compound	case	theory	remark	lowest principal value of the static dielectric constant κ	intermediate principal component of the diagonalized static dielectric tensor	ε<sub>static</sub> (largest eigenvalue)
rutile TiO<sub>2</sub> with 2 Ti replaced by Al and 1 oxygen vacancy in a supercell of 12 formula units	one quasi-random cell, stress-free, space group P1, the ideal rutile cell's axes a ≤ b, single domain at 0 K and fixed strain	DFT (LDA)	the same calculation in r2SCAN+rVV10 missed its lab check; the cell is polar, so this may be a frozen ferroelectric's response; undoped rutile TiO2 comes out much too soft	79.5	138	157
perovskite compound LaInO<sub>3</sub>	single-domain Pnma phase at 0 K, lattice fixed at its stress-free parameters, a ≤ b ≤ c in pseudocubic notation	DFT-PBEsol	-	22.8	25.2	31.0
rutile (101) TiO<sub>2</sub>/SiO<sub>2</sub> SL	alternating 2 and 1 cation planes, relaxed to zero stress, space group P21/c, ideal rutile axes, single-domain response at constant strain and 0 K	DFT-PBEsol	the same calculation in r2SCAN+rVV10 missed its lab check; undoped rutile TiO2 comes out much too soft	30.9	39.4	47.9
perovskite-type SrTiO<sub>3</sub> in which barium replaces 3 of the strontium atoms in 4 formula units	lowest arrangement found, (001) film at +1% biaxial strain, space group Pmm2, pseudocubic axes a ≤ b, single domain at 0 K and fixed strain	DFT-PBEsol	the same calculation in r2SCAN+rVV10 missed its lab check; for one orientation of the dopants; the cell is polar, so this may be a frozen ferroelectric's response; omits the quantum motion that keeps real SrTiO3 non-polar	33.0	60.4	410
perovskite SrHfO3 with 2 Ta for Hf and 1 Sr vacancy in 8 formula units	lowest arrangement found, stress-free, space group P1, pseudocubic axes a ≤ b ≤ c, single domain at 0 K and fixed strain	DFT-PBEsol	the same calculation in r2SCAN+rVV10 missed its lab check; the cell is polar, so this may be a frozen ferroelectric's response	32.8	37.8	41.9
rutile TiO2 with 1 Zn for Ti and 2 F for O in 8 formula units	lowest arrangement found, stress-free, space group C2/m, the ideal rutile cell's axes a ≤ b, single domain at 0 K and fixed strain	DFT-PBEsol	the same calculation in r2SCAN+rVV10 missed its lab check; undoped rutile TiO2 comes out much too soft	48.6	130	307
germanium-alloyed rutile TiO<sub>2</sub> containing 3 Ge in place of Ti per 8 formula units	one quasi-random cell, stress-free, space group C2/m, the ideal rutile cell's axes a ≤ b, single domain at 0 K and fixed strain	r2SCAN+rVV10 with PBEsol's Born charges and ε∞	this method missed its lab check; undoped rutile TiO2 comes out much too soft	43.1	44.2	69.8
perovskite BaSnO3	(110) film at +2% biaxial strain, space group Ibam, pseudocubic axes a ≤ b, single domain at 0 K and fixed strain	DFT (LDA)	not checked against measurements; the gap is narrow, which makes responses unsure	19.2	22.9	23.1
Sc-doped rutile TiO<sub>2</sub> with 2 Sc replacing Ti and 2 interstitial Li per 8 formula units	lowest-energy arrangement identified, unstressed, C2, a ≤ b in the ideal rutile setting, single-domain constant-strain response at 0 K	DFT-PBEsol	the same calculation in r2SCAN+rVV10 missed its lab check; the cell is polar, so this may be a frozen ferroelectric's response; undoped rutile TiO2 comes out much too soft	27.2	67.7	81.2
anatase TiO<sub>2</sub>:Mg (2 Mg replacing Ti, 2 O vacancies, 8-formula-unit cell)	lowest-energy arrangement identified, zero stress, space group P21, ideal anatase setting with a ≤ b, monodomain, clamped (constant-strain) response at 0 K	DFT (LDA)	the same calculation in r2SCAN+rVV10 missed its lab check; the anatase cell is probably only metastable; the anatase cell is partly reconstructed	15.0	18.4	21.9
a (111) superlattice of rock-salt MgO and BeO	4 and 2 cation planes in turn, stress-free, space group P1, pseudocubic axes a ≤ b ≤ c, single domain at 0 K and fixed strain	r2SCAN+rVV10 with PBEsol's Born charges and ε∞	not checked against measurements; the rock-salt cell is partly reconstructed; functionals give different space groups; r2SCAN+rVV10 misses the rise in permittivity seen in real (Be,Mg)O films	8.26	10.8	12.0
(Er, H) co-doped anatase TiO<sub>2</sub> (1 Er_Ti + 1 H_i in 8 f.u.)	clamped single-domain crystal at 0 K, lowest-energy atomic arrangement found, optimized at zero stress, space group Cm, referred to ideal anatase axes a ≤ b	r2SCAN+rVV10 with PBEsol's Born charges and ε∞	this method missed its lab check; functionals disagree over twofold along one direction; functionals disagree on whether it's polar; the cell is polar, so this may be a frozen ferroelectric's response	23.1	44.1	109
rutile TiO2	(101) film at -3% biaxial strain, space group P21/c, the ideal rutile cell's axes, single domain at 0 K and fixed strain	r2SCAN+rVV10 with PBEsol's Born charges and ε∞	this method missed its lab check; undoped rutile TiO2 comes out much too soft	125	146	291
anatase polymorph of TiO<sub>2</sub> with 2 Y and 1 Mo incorporated substitutionally at Ti sites for every 8 formula units	lowest-energy arrangement identified, zero stress, space group P1, ideal anatase setting with a ≤ b, monodomain, clamped (constant-strain) response at 0 K	r2SCAN+rVV10 with PBEsol's Born charges and ε∞	this method missed its lab check; the anatase cell is partly reconstructed; the cell is polar, so this may be a frozen ferroelectric's response	16.4	30.3	50.2
(Y, F) co-doped rutile TiO<sub>2</sub> with 1 Y replacing Ti and 1 F replacing O in 8 formula units	single-domain Cm phase, lowest-energy configuration sampled, clamped at its stress-free lattice, 0 K, parent rutile axes ordered a ≤ b	DFT (LDA)	the same calculation in r2SCAN+rVV10 missed its lab check; undoped rutile TiO2 comes out much too soft	38.7	63.5	93.9
perovskite compound SrSnO<sub>3</sub>	monodomain Pnma phase, (001) film biaxially strained by 0%, pseudocubic setting with a ≤ b, fixed-strain response at 0 K	DFT (LDA)	not checked against measurements	14.9	16.4	17.0
perovskite compound SrTiO<sub>3</sub>	(111) film clamped to the lattice of SrRuO3, space group C2/c, pseudocubic axes a ≤ b ≤ c, single domain at 0 K and fixed strain	DFT (LDA)	the same calculation in r2SCAN+rVV10 missed its lab check; a very soft mode makes the permittivity uncertain normal to the film; functionals disagree over twofold along one direction; functionals disagree on whether it's polar; its symmetry isn't settled; omits the quantum motion that keeps real SrTiO3 non-polar	530	1150	9070
sulfur-alloyed rutile TiO<sub>2</sub> containing 1 S in place of O per 8 formula units	stress-free, space group Cm, the ideal rutile cell's axes a ≤ b, single domain at 0 K and fixed strain	DFT (LDA)	the same calculation in r2SCAN+rVV10 missed its lab check; the cell is polar, so this may be a frozen ferroelectric's response; undoped rutile TiO2 comes out much too soft	41.6	93.7	128
rutile TiO2 with 1 Lu for Ti and 1 F for O in 8 formula units	lowest arrangement found, stress-free, space group Imm2, the ideal rutile cell's axes a ≤ b, single domain at 0 K and fixed strain	DFT (LDA)	the same calculation in r2SCAN+rVV10 missed its lab check; undoped rutile TiO2 comes out much too soft	76.5	80.2	101
rutile TiO<sub>2</sub> with 1 Ti replaced by Ca and 1 oxygen vacancy in a supercell of 16 formula units	lowest arrangement found, stress-free, space group Fmm2, the ideal rutile cell's axes a ≤ b, single domain at 0 K and fixed strain	DFT-PBEsol	the same calculation in r2SCAN+rVV10 missed its lab check; the rutile cell can't hold a distortion that may lower it; the cell is polar, so this may be a frozen ferroelectric's response; undoped rutile TiO2 comes out much too soft	28.5	196	213
rutile TiO<sub>2</sub> with 2 Ti replaced by Y and 1 oxygen vacancy in a supercell of 8 formula units	lowest-energy configuration found, (110) film under +2% biaxial strain, space group Imm2, ideal rutile axes with a ≤ b, single domain, 0 K, constant strain	r2SCAN+rVV10 with PBEsol's Born charges and ε∞	this method missed its lab check; for one orientation of the dopants; undoped rutile TiO2 comes out much too soft	13.9	60.3	92.3
germanium-alloyed rutile TiO<sub>2</sub> containing 1 Ge in place of Ti per 8 formula units	(110) film coherently strained to IrO<sub>2</sub>, space group Cm, ideal rutile axes with a ≤ b, single domain, constant strain, T = 0 K	r2SCAN+rVV10 with PBEsol's Born charges and ε∞	this method missed its lab check; for one orientation of the dopants; the cell is polar, so this may be a frozen ferroelectric's response; undoped rutile TiO2 comes out much too soft	125	135	178
rock-salt MgO supercell with 8 of its 16 Mg atoms replaced by Sr	one quasi-random atomic arrangement, lattice vectors frozen at their stress-free values, symmetry P1, pseudo-cubic axes a, b, c from shortest to longest, one domain at 0 K	DFT (LDA)	the same calculation in r2SCAN+rVV10 missed its lab check; r2SCAN+rVV10 misses the rise in permittivity seen in real (Be,Mg)O films	12.6	14.4	15.5
periodic (110) heterostructure of alternating SrTiO<sub>3</sub> and CaZrO<sub>3</sub> perovskite layers	1 and 1 cation planes in turn, stress-free, space group Ccc2, pseudocubic axes a ≤ b, single domain at 0 K and fixed strain	DFT-PBEsol	the same calculation in r2SCAN+rVV10 missed its lab check; the cell is polar, so this may be a frozen ferroelectric's response; omits the quantum motion that keeps real SrTiO3 non-polar	24.7	48.4	54.7
rutile-structured TiO<sub>2</sub> with Ti-site co-substitution of 1 Pb and 2 Ta per 8-f.u. supercell	single-domain Cm phase, lowest-energy configuration sampled, clamped at its stress-free lattice, 0 K, parent rutile axes ordered a ≤ b	DFT (LDA)	the same calculation in r2SCAN+rVV10 missed its lab check; the cell is polar, so this may be a frozen ferroelectric's response; undoped rutile TiO2 comes out much too soft	16.9	42.8	44.8
perovskite compound NaTaO<sub>3</sub>	(001) film at +3% biaxial strain, space group Cc, pseudocubic axes a ≤ b, single domain at 0 K and fixed strain	DFT (LDA)	the same calculation in r2SCAN+rVV10 missed its lab check; a very soft mode makes the permittivity uncertain normal to the film; the cell is polar, so this may be a frozen ferroelectric's response; the soft mode is very sensitive to the pseudopotentials	56.3	65.1	87.9
periodic (111) heterostructure of alternating SrTiO<sub>3</sub> and LaAlO<sub>3</sub> perovskite layers	3 and 1 cation planes in turn, stress-free, space group P1, pseudocubic axes a ≤ b ≤ c, single domain at 0 K and fixed strain	r2SCAN+rVV10 with PBEsol's Born charges and ε∞	this method missed its lab check; a very soft mode makes the permittivity uncertain normal to the layers; the cell is polar, so this may be a frozen ferroelectric's response; omits the quantum motion that keeps real SrTiO3 non-polar	61.8	64.0	73.2
perovskite SrTiO<sub>3</sub> with 1 V_Sr + 1 V_O per 8 f.u.	lowest arrangement found, stress-free, space group Amm2, pseudocubic axes a ≤ b ≤ c, single domain at 0 K and fixed strain	DFT (LDA)	the same calculation in r2SCAN+rVV10 missed its lab check; functionals disagree on whether it's polar; the cell is polar, so this may be a frozen ferroelectric's response; omits the quantum motion that keeps real SrTiO3 non-polar	77.1	92.6	311
rutile (001) TiO<sub>2</sub>/SnO<sub>2</sub> SL	1 and 1 cation planes in turn, stress-free, space group Cmm2, the ideal rutile cell's axes a ≤ b, single domain at 0 K and fixed strain	r2SCAN+rVV10 with PBEsol's Born charges and ε∞	this method missed its lab check; the cell is polar, so this may be a frozen ferroelectric's response; undoped rutile TiO2 comes out much too soft	18.1	25.0	61.5
perovskite-type SrTiO<sub>3</sub> in which barium replaces 1 of the strontium atoms in 4 formula units	(111) film clamped to the lattice of SrRuO3, space group Pm, pseudocubic axes a ≤ b ≤ c, single domain at 0 K and fixed strain	DFT-PBEsol	the same calculation in r2SCAN+rVV10 missed its lab check; functionals disagree over twofold along one direction; functionals disagree on how polar it is; for one orientation of the dopants; the cell is polar, so this may be a frozen ferroelectric's response; omits the quantum motion that keeps real SrTiO3 non-polar	112	199	249
perovskite compound BaTiO<sub>3</sub>	(001)-oriented film under 0% biaxial strain, space group R3m, pseudocubic axes with a ≤ b, single domain, 0 K, constant strain	DFT-PBEsol	the same calculation in r2SCAN+rVV10 missed its lab check; the cell is polar, so this may be a frozen ferroelectric's response	34.3	66.4	68.9
Zn-doped rutile TiO<sub>2</sub> with 2 Zn replacing Ti and 2 O vacancies per 8 formula units	lowest-energy arrangement identified, unstressed, P1, a ≤ b in the ideal rutile setting, single-domain constant-strain response at 0 K	DFT-PBEsol	the same calculation in r2SCAN+rVV10 missed its lab check; the rutile cell is probably only metastable; the cell is polar, so this may be a frozen ferroelectric's response; undoped rutile TiO2 comes out much too soft	24.0	36.6	38.9